{"formula": "sodium hexafluoroaluminate (Na3AlF6)", "sg": "Immm", "xc": "r2SCAN", "net magnetic moment [μB/atom]": 0.0}
{"formula": "Li2Ca", "sg": "Fm-3m", "xc": "r2SCAN", "density [g/cm³]": 0.81, "cohesive energy [eV/atom]": 1.30, "states at Fermi level [per eV per atom]": 0.76}
{"formula": "BaInO2Cl", "sg": "P63/mmc", "xc": "r2SCAN", "density [g/cm³]": 4.65, "cohesive energy [eV/atom]": 4.29}
{"formula": "corundum-type Mg4Nb2O9", "xc": "r2SCAN", "net magnetic moment [μB/atom]": 0.0}
{"formula": "cobalt tetrafluoride (CoF4)", "sg": "P21/c", "xc": "r2SCAN+U", "remark": "the magnetic order is undecided", "largest atomic moment [μB]": 2.29, "magnetisation [T]": 0.00, "lead of parallel spins over the best other order [meV per magnetic atom]": -0.3}
{"formula": "Pt2MnAl", "sg": "I4/mmm", "xc": "r2SCAN", "largest atomic moment [μB]": 3.97, "magnetisation [T]": 0.88, "size of the spin polarisation at Fermi level [%]": 15, "lead of parallel spins over the best other order [meV per magnetic atom]": 53}
{"formula": "Mn2OF2", "sg": "P-1", "xc": "r2SCAN+U", "density [g/cm³]": 4.15, "energy above competing phases [meV/atom]": 82}
{"formula": "Rb2CuTaSe4", "sg": "Fddd", "xc": "r2SCAN+rVV10", "formation energy [eV/atom]": -1.1}